t-phase Hf0.5Zr0.5O2 (space group P42/nmc) with 12.5 cation% Ce (stress-free, Hf14Zr14Ce4O64 SQS supercell, one configuration) was studied in r2SCAN+rVV10, where its mean Born dynamical charge of Ce equals 5.40 e, its mean Born dynamical charge of Hf equals 5.38 e, its mean Born dynamical charge of Zr equals 5.48 e and its mean Born dynamical charge of O equals -2.71 e.